- ZrSn$_3$O$_8$ [Immm], neutral vacancy on the O sublattice (V$_{\mathrm{O}}$) (site 3 of 3), pure-element reservoirs, 24-atom supercell: r²SCAN formation energy E$_f$ 4.75 eV